Simulation summary

## AlGaAs$_2$(112) [zincblende (110)] grown on WS$_2$(0001)
r2SCAN+rVV10 results
work of separation per unit area: 0.246 J m-2
shortest interatomic distance across the interface: 3.39 angstrom
interface dipole Δ: -0.0327 eV

## Sc$_5$Si$_3$(0001) grown on AuSn(0001)
r2SCAN+rVV10 results
work of separation per unit area: 3.25 J m-2
shortest interatomic distance across the interface: 2.49 angstrom
ΔΦ (Sc$_5$Si$_3$ relative to AuSn): -2.21 eV